compound  space group  system  theory  remark  result
Cr-Co compound Cr₅Co  Cmmm  -  PBEsol  doubtful  aggregate compressional wave velocity VP 7.208 km/s; isotropic aggregate VS 3.988 km/s; θD from elastic constants 592.4 K
Hf-Fe-Ni compound Hf₆Fe₅Ni  Immm  (001) face, 13.2-Å-thick slab  SevenNet-0 (machine-learned potential)  -  surface formation energy 2.13 J m-2
lanthanum cobalt palladium antimonide LaCoPdSb₂  P4/nmm  (110) face, 9.0-Å-thick slab  SCAN+rVV10  doubtful: it includes the strain energy of another functional's geometry  surface formation energy 1.21 J m-2
monoclinic AlNbO4  C2/m  Ni substituting for Al, 1 in 6  r2SCAN  -  net spin magnetic moment per cell 1 μ_B; largest single-site spin moment (m_max) 0.886 μ_B
Pt-Cu compound Pt₄Cu₃  R3  Au-on-Pt substitution (Au(Pt)) (site 1 of 2), 1/16 substitution  HISS  -  density of states within about 0.4 eV of the Fermi energy 0.430 states/eV per atom
Ti-Cu-Al compound TiCu₃Al₂  P6₃/mmc  (101̄0) face, 7.1-Å-thick slab  PBEsol  -  E_vac − EF 4.41 eV
francium zinc fluoride Fr₂ZnF₄  I4/mmm  O-on-F substitution (O(F)) (next to 1 Zn), 1/20 substitution  PBEsol  -  net spin magnetic moment per cell 1 μ_B; largest single-site spin moment (m_max) 0.751 μ_B
MnAu3  I4/mmm  (100) surface, 4.0 Å film  PBEsol  -  E_vac − EF 5.04 eV
SbSeCl  R3̄m  2D slab, 5L  r2SCAN+D4  -  cleavage energy Ecl 0.21 J m-2
InAl2NAs2  -  (11-20) film, about 8 Å thick (on the ordered crystal's own axes), with P for the outermost As  PBEsol+D3(BJ)-ATM+SOC  -  valence band maximum below the vacuum level 5.40 eV
ordered Mg₁.₅Zn₀.₅In(110)  P4/mmm  8.9-Å-thick slab  WC  doubtful: it includes the strain energy of another functional's geometry  surface formation energy 0.79 J m-2
Sc2CuNi5Ge  Cm  -  r2SCAN  -  density 7.157 g/cm3; nearest-neighbor distance averaged over all atoms 2.410 angstrom; a-axis length 8.571 angstrom; lattice parameter b 5.114 angstrom; unit-cell edge length c 5.637 angstrom; β (conventional cell) 102.6 deg
Y₂CBr₂  R3̄m  As-on-C substitution (As(C)), 1/7 substitution  r2SCAN+D3(BJ)  -  a-axis length 3.795 angstrom; unit-cell edge length c 29.16 angstrom; mean distance between the dopant and its 6 nearest neighbours 2.766 angstrom; volume change per atom 2.531 %
Na₂LaSbTe₄  P2/m  -  r2SCAN  -  volume per atom 33.5 Å3/atom
Y2PdGa  Fm-3m  neutral Pd-on-Y antisite, 32-atom cell, from the pure elements  MACE-MPA-0 (machine-learned potential)  -  formation energy 0.67 eV
In₆Se₃S₂  C2/m  neutral S self-interstitial (Sᵢ), cell size N_atoms = 33  HSE06  -  density of states within about 0.4 eV of the Fermi energy 0.216 states/eV per atom